Compound & Method & Remark & Adsorption energy from the free atom (negative if bound) [eV] \\
\hline
single Ag atom adsorbed on TiN(111) with a complete O overlayer at the bulk-continuation N sites & r2SCAN+rVV10 & this method missed its lab check on metal adatoms; an idealized termination & -1.287 \\
single Ti atom adsorbed on bare Si(100) in the p(2×2) asymmetric-dimer reconstruction & r2SCAN+rVV10 & this method missed its lab check on metal adatoms & -5.088 \\
a single Ru adatom on one layer of pseudomorphic Ni on Ru(0001) & r2SCAN+rVV10 & this method missed its lab check on metal adatoms; the adatom is metastable, as it's lower once it enters or rearranges the surface; it's partly embedded in the top layer; the program warned about an electronic state; the added element's arrangement is assumed & -5.072 \\
a single Mo adatom on two layers of pseudomorphic Ta on W(110) & r2SCAN+rVV10 & this method missed its lab check on metal adatoms; the added element's arrangement is assumed & -4.419 \\
single Mo adatom on the Cu_0.75Sn_0.25 top layer of Cu(111) & PBEsol & the same calculation in r2SCAN+rVV10 missed its lab check on metal adatoms; functionals disagree on its spin; the added element's arrangement is assumed & -3.330 \\
a single Cu adatom on Mo(110) with Ge in a quarter of its top layer & r2SCAN+rVV10 & this method missed its lab check on metal adatoms; the added element's arrangement is assumed & -3.420 \\
Ir monomer on Ir(110) & PBEsol & the same calculation in r2SCAN+rVV10 missed its lab check on metal adatoms & -7.646 \\
adsorbed Ru monomer on ML 1T-HfS$_{2}$ & rev-vdW-DF2 & the same calculation in r2SCAN+rVV10 missed its lab check on metal adatoms & -4.915 \\
single Fe atom adsorbed on Ag(111) & r2SCAN+rVV10 & this method missed its lab check on metal adatoms & -2.423 \\
one Cl atom adsorbed on the bare (0001) surface of α-Al$_{2}$O$_{3}$ & r2SCAN+rVV10 & not checked against measurements; may depend on the cell and k-mesh & -1.853 \\
single Cu adatom on the Ta_0.75Si_0.25 top layer of Ta(110) & r2SCAN+rVV10 & this method missed its lab check on metal adatoms; the added element's arrangement is assumed & -4.132 \\
individual Rh ad-atom on Rh(111) whose topmost layer has one in four atoms replaced by Ir & PBEsol & the same calculation in r2SCAN+rVV10 missed its lab check on metal adatoms; the added element's arrangement is assumed & -5.170 \\
single Ta atom adsorbed on Al(111) & r2SCAN+rVV10 & this method missed its lab check on metal adatoms & -4.298 \\
single Na atom adsorbed on Co(0001) & RPBE & the same calculation in r2SCAN+rVV10 missed its lab check on metal adatoms & -1.906 \\
one F atom adsorbed on bare NiSi(010) (Pnma, b < a and b < c) & RPBE & not checked against measurements; probably depends on the cell's size; the thin slab distorts; the surface is metastable, as it has a lower form & -5.132 \\
Cu adatom on bare TiC(100) & rev-vdW-DF2 & the same calculation in r2SCAN+rVV10 missed its lab check on metal adatoms & -2.365 \\
a single F adatom on graphene & r2SCAN+rVV10 & not checked against measurements & -1.543 \\
Mo adatom on bare NiAl(110) & RPBE & the same calculation in r2SCAN+rVV10 missed its lab check on metal adatoms; functionals disagree on its spin & -2.529 \\
W adatom on bare AlN(10$\bar{1}$0) & HSE06+D3(BJ)//r2SCAN+rVV10 & the same calculation in r2SCAN+rVV10 missed its lab check on metal adatoms & -3.388 \\
O/θ-TaN(0001) (single adatom, clean Ta-terminated surface) & r2SCAN+rVV10 & not checked against measurements; the program warned about an electronic state; the slab's magnetism may be an artefact & -8.570 \\
Cu adatom on bare RuAl(110) & r2SCAN+rVV10 & this method missed its lab check on metal adatoms; the program warned about an electronic state; the slab's magnetism may be an artefact & -3.475 \\
Cu adatom on bare GaAs(110) & r2SCAN+rVV10 & this method missed its lab check on metal adatoms; the adatom is metastable, as it's lower once it enters or rearranges the surface & -2.474 \\